First-principles data

r2SCAN+rVV10 predicts that Sn4O(PO4)2 (space group I-42m, No. 121) has an atomic volume of 16.9 Å³/atom.